Computed values

CoGaGeRu (F-43m), (1 1 0) facet, 10.4 Å thick film | LDA | electron work function 5.06 eV
Pt2Se8SnTa (Pm), two-dimensional (2D) nanosheet, 2 monolayers | rVV10 | electron work function 5.30 eV
RuNi5 (Pmmn), (010) surface, 15.0 Å film | r²SCAN | density of states within about 0.2 eV of the Fermi energy 0.924 states/eV per atom | degree of spin polarisation around EF -52.16 % | maximum site-projected spin moment 1.554 Bohr magnetons
Ge5Se3Sn2Te4 (P1), V(Sn)^× defect (next to 2 Se and 4 Te), 28-atom cell, μi = μi(pure element) | WC (remark: doubtful: it includes the strain energy of another functional's geometry) | formation energy 1.40 eV
Al6Ga3Zn2 (R-3m), V(Ga)^× defect (site 1 of 2), cell size N_atoms = 44 | r2SCAN+D3(BJ) | density of states within about 0.4 eV of the Fermi energy 0.330 states/eV per atom
orthorhombic S2Si, Sb(Si) defect, substituted fraction x = 1/12 | r2SCAN+D3(BJ) | lattice parameter along the a axis 5.367 Å | cell length b 9.936 Å | lattice parameter c 5.605 Å | average of the 4 shortest interatomic distances from the doping site 2.484 Å | ΔV/V (per-atom volumes) 2.524 %
SrPdAuSi2 (I-4m2), (100) surface, 6.5 Å film | r²SCAN | mean nearest-neighbor separation 2.603 Å | slab thickness d between the centres of the outermost atoms 4.696 Å | shortest interatomic distance 2.363 Å
C2Ge7Si7 (P1), N(C) defect (next to 4 Si), substituted fraction x = 1/4 | SevenNet-0 (machine-learned potential) | substitution energy E_sub -1.22 eV